DFT results

Q: What does PET-MAD (a learned potential) give for oxygen on Al(111) at +7.5% strain?
A: The adsorption energy of atomic oxygen at 1/4 monolayer coverage is -5.37 eV, the differential Ead of O (θ from 1/4 to 1/2 ML) is -5.83 eV, the E_ads(O) from 1/2 to 1 ML is -6.43 eV and the frequency of the oxygen vibration normal to the surface at 1/4 ML coverage is 349 cm-1.

Q: What does HSE06 (our DFT code) give for O/Sc(0001) at -2% strain?
A: The adsorption energy of atomic oxygen at 1/4 monolayer coverage is -6.67 eV, the differential Ead of O (θ from 1/4 to 1/2 ML) is -6.72 eV, the E_ads(O) from 1/2 to 1 ML is -6.63 eV and the adsorption-induced work-function shift ΔΦ at θ = 1/4 ML is -0.24 eV.

Task: estimate the PET-MAD (a learned potential) result for O on Y–Pb–Y(0001) under -4.5% strain.
Answer: adsorption energy of atomic oxygen at 1/4 monolayer coverage -7.63 eV, differential Ead of O (θ from 1/4 to 1/2 ML) -7.53 eV, E_ads(O) from 1/2 to 1 ML -7.53 eV and frequency of the oxygen vibration normal to the surface at 1/4 ML coverage 347 cm-1

Q: What does PET-MAD (a learned potential) give for oxygen on a monolayer of Ti on V(110) at +4% strain?
A: The adsorption energy of atomic oxygen at 1/4 monolayer coverage is -6.83 eV, the differential Ead of O (θ from 1/4 to 1/2 ML) is -6.46 eV, the E_ads(O) from 1/2 to 1 ML is -5.76 eV and the frequency of the oxygen vibration normal to the surface at 1/4 ML coverage is 514 cm-1.

Q: What does r2SCAN (our DFT code) give for oxygen on a monolayer of Hf on Zr(0001) at +2.2% strain?
A: The adsorption energy of atomic oxygen at 1/4 monolayer coverage is -6.58 eV and the adsorption-induced work-function shift ΔΦ at θ = 1/4 ML is -0.20 eV.

Q: What does the mean of r2SCAN and BEEF-vdW give for oxygen on a monolayer of Co on Re(0001) at -4.8% strain?
A: The adsorption energy of atomic oxygen at 1/4 monolayer coverage is -2.89 eV, the differential Ead of O (θ from 1/4 to 1/2 ML) is -2.16 eV, the E_ads(O) from 1/2 to 1 ML is -1.35 eV, the adsorption-induced work-function shift ΔΦ at θ = 1/4 ML is 0.75 eV and the energy to exchange the top two layers with adsorbed oxygen is -0.051 eV atom⁻¹.

Task: estimate the r2SCAN (VASP) result for O/Pt(111) at +3% strain.
Answer: adsorption energy of atomic oxygen at 1/4 monolayer coverage -1.65 eV, differential Ead of O (θ from 1/4 to 1/2 ML) -1.12 eV, adsorption-induced work-function shift ΔΦ at θ = 1/4 ML 0.18 eV and frequency of the oxygen vibration normal to the surface at 1/4 ML coverage 431 cm-1

Q: What does PET-MAD (a learned potential) give for oxygen on +8.95%-strained Os_ML/Pt(111)?
A: The adsorption energy of atomic oxygen at 1/4 monolayer coverage is -5.73 eV, the differential Ead of O (θ from 1/4 to 1/2 ML) is -4.07 eV, the E_ads(O) from 1/2 to 1 ML is -2.30 eV and the frequency of the oxygen vibration normal to the surface at 1/4 ML coverage is 379 cm-1.

Q: What does the mean of r2SCAN and BEEF-vdW give for oxygen on V(110) at -2% strain?
A: The adsorption energy of atomic oxygen at 1/4 monolayer coverage is -5.08 eV, the differential Ead of O (θ from 1/4 to 1/2 ML) is -4.40 eV, the E_ads(O) from 1/2 to 1 ML is -3.33 eV, the adsorption-induced work-function shift ΔΦ at θ = 1/4 ML is -0.21 eV, the frequency of the oxygen vibration normal to the surface at 1/4 ML coverage is 507 cm-1 and the energy to exchange the top two layers with adsorbed oxygen is 0.00 eV atom⁻¹.

Task: estimate the r2SCAN (VASP, free layers: 2, k points: 12, layers: 4, spin orbit: False) result for oxygen on a monolayer of Ir on Os(0001) at -3% strain.
Answer: adsorption energy of atomic oxygen at 1/4 monolayer coverage -1.49 eV, differential Ead of O (θ from 1/4 to 1/2 ML) -1.20 eV, adsorption-induced work-function shift ΔΦ at θ = 1/4 ML 0.47 eV and frequency of the oxygen vibration normal to the surface at 1/4 ML coverage 520 cm-1

Q: What does r2SCAN (VASP) give for O on Fe–Cu–Fe(110) under +7% strain?
A: The adsorption energy of atomic oxygen at 1/4 monolayer coverage is -4.00 eV, the differential Ead of O (θ from 1/4 to 1/2 ML) is -3.05 eV, the E_ads(O) from 1/2 to 1 ML is -1.63 eV and the frequency of the oxygen vibration normal to the surface at 1/4 ML coverage is 424 cm-1.

Q: What does BEEF-vdW (Quantum ESPRESSO) give for O adsorbed on monolayer Ni on Co/Ru(0001) under -4% strain?
A: The adsorption energy of atomic oxygen at 1/4 monolayer coverage is -2.11 eV, the differential Ead of O (θ from 1/4 to 1/2 ML) is -1.47 eV, the E_ads(O) from 1/2 to 1 ML is -0.114 eV, the adsorption-induced work-function shift ΔΦ at θ = 1/4 ML is 0.85 eV and the frequency of the oxygen vibration normal to the surface at 1/4 ML coverage is 425 cm-1.